Computed values

the aqueous cleavage of the Ga-Sb bond of GaCl2(H2O)-SbH2 (a cluster model of GaSb) by HCl, 3 further explicit waters, etchant at 1 mol/L, its parts already together, a second alternative to the lowest path found, a path on which the metal first binds the new group; ωB97M-V/SMD//B3LYP-D4 (remark: this method missed its lab check; the vibrations don't confirm a saddle; the metal has fewer neighbors than in many solids, so may react far more easily than its film; the metal may hold too few waters; ωB97M-V's barriers on metals are below measured ones); overall free-energy barrier ΔG‡ (25 °C, largest climb from the reactants or any earlier minimum): 73.8 kJ mol⁻¹
HF$_{2}$⁻-induced rupture of the Si–O linkage of Si(OH)$_{3}$-OH in aqueous medium, 4 additional explicit water molecules, 1 M etchant, associative pathway, not the lowest path found; ωB97M-V/C-PCM//B3LYP-D4 (remark: this method missed its lab check); overall free-energy barrier ΔG‡ (25 °C, largest climb from the reactants or any earlier minimum): 52.7 kJ mol⁻¹
acidic hydrolysis of the Si-Si bond of SiHF$_{2}$-SiH$_{3}$ (Si cluster model) by H$_{3}$O⁺(aq), microsolvated by 3 extra waters, 1 mol/L etchant, associative route; LC-ωPBE-D3(BJ)/SMD//B3LYP-D4 (remark: this method missed its lab check; probably too high, as the hydronium must stay beside the bond); overall free-energy barrier ΔG‡ (25 °C, largest climb from the reactants or any earlier minimum): 163.2 kJ mol⁻¹; log10 of the Eyring rate constant per bond (s⁻¹) at 25 °C and 1 M etchant: -15.8
oxidative attack of aqueous HO$_{2}$⁻ on the Si–Ge bond of the SiH$_{2}$F–GeH$_{3}$ cluster model of SiGe, 3 additional explicit water molecules, 1 M etchant, stepwise oxidation, alternative to the lowest pathway found; PBE0-D3(BJ)/SMD//B3LYP-D4 (remark: this method missed its lab check; rough, as a constrained structure stands in for a saddle; ωB97M-V's barriers for Ge and SiGe are far above those from measured etch rates); overall free-energy barrier ΔG‡ (25 °C, largest climb from the reactants or any earlier minimum): 35.0 kJ mol⁻¹
cleavage of Si-O in Si(GeH$_{3}$)$_{3}$-OH by OH⁻ in water, Si(GeH$_{3}$)$_{3}$-OH being a cluster model of SiGe, microsolvated by 3 extra waters, 1 mol/L etchant, associative route; r2SCAN-D4/SMD//B3LYP-D4 (remark: this method missed its lab check); overall free-energy barrier ΔG‡ (25 °C, largest climb from the reactants or any earlier minimum): 57.6 kJ mol⁻¹; log10 of the Eyring rate constant per bond (s⁻¹) at 25 °C and 1 M etchant: 2.7
aqueous Ta-O scission with HF$_{2}$⁻ as the etching species (TaO(OH)$_{2}$-OTaO(OH)$_{2}$ cluster for Ta$_{2}$O$_{5}$), +1 explicit H₂O, etchant 1 mol/L, metal coordinates the incoming group first; PBE0-D3(BJ)/SMD//B3LYP-D4 (remark: this method missed its lab check; the metal has fewer neighbors than in many solids, so may react far more easily than its film; the metal may hold too few waters; with so few waters the barrier may be far off; ωB97M-V's barriers on metals are below measured ones; forms with a further bridge, which can be much lower, were left out); overall free-energy barrier ΔG‡ (25 °C, largest climb from the reactants or any earlier minimum): 53.0 kJ mol⁻¹; log10 of the Eyring rate constant per bond (s⁻¹) at 25 °C and 1 M etchant: 3.5
Si–C cleavage reaction of SiF$_{3}$-CH$_{2}$Si(OH)$_{3}$ (a cluster modeling SiC or SiCO) with HF in water, microsolvated by 3 extra waters, 1 mol/L etchant, associative route; r2SCAN-D4/SMD//B3LYP-D4 (remark: this method missed its lab check); overall free-energy barrier ΔG‡ (25 °C, largest climb from the reactants or any earlier minimum): 118.0 kJ mol⁻¹; log10 of the Eyring rate constant per bond (s⁻¹) at 25 °C and 1 M etchant: -7.9
H$_{3}$O⁺-mediated Ge–O bond hydrolysis in Ge(OH)–OGeOH (GeO cluster model) in aqueous solution, 3 additional explicit water molecules, 1 M etchant, associative pathway, not the lowest path found; r2SCAN-D4/SMD//B3LYP-D4 (remark: this method missed its lab check); overall free-energy barrier ΔG‡ (25 °C, largest climb from the reactants or any earlier minimum): 28.8 kJ mol⁻¹